Simulation summary

Pd impurity at the (11-22) symmetric tilt boundary with [1-100] tilt axis in hexagonal close-packed Ru, segregation site: most open Ru, boundary area per solute atom = 0.95 nm² by DFT (r2SCAN) (remark: this method missed its lab check) → solute segregation energy, referenced to a substitutional site in bulk Ru (negative values favour segregation) -0.25 eV
In at the coincidence interface of Ru(0001) with bcc Ta(110), solute on the most open Ru site, 0.76 nm² per solute atom, 6:5 surface-cell match, 19.5° rotation, Ta strain 0.2% and -1.8% by DFT (r2SCAN) (remark: not checked against measurements; an idealized interface, with no sites tried inside the Ta) → solute segregation energy, referenced to a substitutional site in bulk Ru (negative values favour segregation) -0.35 eV